{"compound": "Fe4PtNi", "space_group": "P6/mmm", "system": "ε_biax = +2% in the (0001) plane", "method": "PBEsol", "net magnetic moment [μB/atom]": 1.50}